the reaction CH3CHCHC(CH3)O* → CH3CCHC(CH3)O* + H* on Al/Ir-terminated IrAl(110) by harmonic transition-state theory on r2SCAN+rVV10//rev-vdW-DF2 (remark: the same calculation in rev-vdW-DF2 missed its lab check on barriers) -> decadic logarithm of the forward rate coefficient in s⁻¹ at 200 °C 6.5, decadic logarithm of the forward rate coefficient in s⁻¹ at 300 °C 7.7, decadic logarithm of the forward rate coefficient in s⁻¹ at 400 °C 8.5, log10 of the reverse rate coefficient in s⁻¹ per surface site at 300 °C, for unit coverages of the reacting species 3.4, log10 of the reaction probability per gas-surface collision at 300 °C 0.0
gaseous Ir(CH2CHCH2)(CO)2 by ωB97X-D3(BJ) -> total dipole moment 2.63 D
molybdenum (Mo) (space group Im-3m, #229), substitutional iodine atom by RPBE + defect scattering theory -> residual resistivity per atomic percent in the dilute limit 7.59 μΩ cm per at.%
a single Ru adatom at a B step (with a triangular microfacet), with Ti in every third site of its edge, of Ru(0001) by DFT-PBEsol (remark: the same calculation in r2SCAN+rVV10 missed its lab check on barriers; the adatom is metastable, as it's lower once it enters or rearranges the surface; functionals disagree on its spin; the added element's arrangement is assumed) -> diffusion barrier for hops on the terrace above the step 0.789 eV, migration barrier along the step bottom, by hopping 0.588 eV, step-down diffusion barrier via the hopping mechanism, relative to the upper-edge site 1.116 eV, E_ES (hopping), descent saddle relative to terrace saddle 0.280 eV, step-down diffusion barrier via atomic exchange, relative to the upper-edge site 0.198 eV, ΔE_ES for the exchange mechanism, E_TS(descent) − E_TS(terrace) -0.637 eV
pristine TiN(100), N atom (in C6H18N3Sn; bonded to 2 C and Sn, and to Ti of the surface; one of 2 alike) of reacted Sn(NMe2)4 (split into C6H18N3Sn (on Ti) and C2H6N (on Ti)), coverage 0.86 per nm² by PBEsol ΔSCF on r2SCAN+rVV10 geometries (remark: its lab check passed, but had no case like this; other products may be lower; the hole is probably overscreened in this small cell) -> N 1s BE (vs. E_F, one-point calibration to experiment) 398.88 eV, N 1s binding energy shift relative to the substrate peak 1.45 eV
gaseous Fe(acac), name: (acetylacetonato)iron by ωB97X-D3(BJ) (remark: a ground state's spin is unsure) -> Fe–O distance (center to ligand) 1.980 angstrom, angle between two Fe–O bonds 89 °
HCl adsorbed on bare Pd(111), coverage 0.95 per nm², reacted: split into Cl (on Pd) and H (on Pd), 1 Cl-H bond opened by rev-vdW-DF2 (remark: the same calculation in r2SCAN+rVV10 missed its lab check) -> ΔE_ads, reactive, from the gas phase (exothermic < 0) -1.46 eV
gas-phase silylation reaction BBr3 + Si2H6 → BBr2SiH3 + SiH3Br by ωB97X-D3(BJ) -> activation entropy at 298 K and 1 bar relative to the separated reactants on the singlet surface -174.0 J/(mol K), ZPE contribution to ΔH‡ relative to the separated reactants on the singlet surface 9.6 kJ mol⁻¹
pristine tungsten (110) substrate, C atom (in C6H18N3Ti; bonded to 3 H and N; one of 6 alike) of the adsorbed product of the step Ti(NMe2)4 → Ti(NMe2)3* + NMe2*, coverage 0.88 per nm² by PBEsol ΔSCF on r2SCAN+rVV10 geometries (remark: not checked against measurements; the product may have lower forms) -> Fermi-referenced C 1s BE plus the adsorbate-free surface's work function, minus the 1s BE of carbon bonded to 3 H and N in gas-phase TDMAT -0.72 eV
zincblende GeSi, palladium atom occupying a silicon lattice site, ordered model, neutral by r2SCAN + T-matrix and Boltzmann transport (remark: this method missed its lab check; may not be converged in the phonon mesh; rough, as its electronic state depends on the k-points; the real, disordered material conducts heat much less well; rough, as an atom is too loosely held to be harmonic) -> defect concentration giving Δκ_L/κ_L,0 = −10% at 300 K 3.9e+17 cm^-3, defect concentration giving Δκ_L/κ_L,0 = −50% at 300 K 8.9e+18 cm^-3
the gas-phase dissociative electron attachment e⁻ + Zn(SiH3)2 → Zn(SiH3) + SiH3⁻ by CCSD(T)//ωB97X-D3(BJ) (remark: not checked against measurements) -> reaction threshold energy from thermochemistry at 0 K 1.52 eV
amorphous HfO2 with 6.7 OH per nm², carrying the product of O-H* + Ru(EtCp)2 → O-Ru(EtCp)* + EtCpH, reaction Ru(EtCp)* + H2 → RuH(EtCp)* + H* (with that H on an atom that held the fragment), 1.19 nm² cell, gas at 10 Pa by transition-state theory on optB88-vdW//r2SCAN+rVV10 (remark: not checked against measurements; one patch of a glass that a learned potential made; the adsorbed molecule has a nearly broken bond; the product can fall back, so it assumes a further step that takes 1 s; the reference surface relaxed to a lower form; with estimated vibrations) -> lg(r_net / s⁻¹) per site, competing pathways excluded, T = 150 °C -19.4, lg(r_net / s⁻¹) per site, competing pathways excluded, T = 250 °C -17.7, lg(r_net / s⁻¹) per site, competing pathways excluded, T = 350 °C -16.6, lg(r_net / s⁻¹) per site, competing pathways excluded, T = 450 °C -15.7